Calculated properties

compound & space group & system & functional & shortest As–Te bond length, q = +3 [Å] & shortest As–Te bond length, q = +1 [Å] & shortest As–Te bond length, q = -1 [Å] \\
\hline
Bi$_3$SbTe$_6$ & R$\bar{3}$m, #166 & As interstitial, ordered alloy & DD-RSH-CAM & 2.86 & 2.62 & 2.54 \\